At the MGGAC level, C4O6 (P2_1/c, monoclinic) (remark: doubtful) shows a hole mass (harmonic mean over directions) of 5.146 m_e. According to MACE-MPA-0+D3(BJ) (machine-learned potential), CaPbP2O8 (C2/c) (remark: without LO-TO splitting) has a top optical phonon of 1099 cm⁻¹. At the HSE06 hybrid DFT level, SrCd2Au2Al2 (R-3m) shows a calculated band gap of 0.00 eV. At the HSE06 hybrid DFT level, NiMoF6 (R-3, rhombohedral) shows a calculated band gap of 2.31 eV.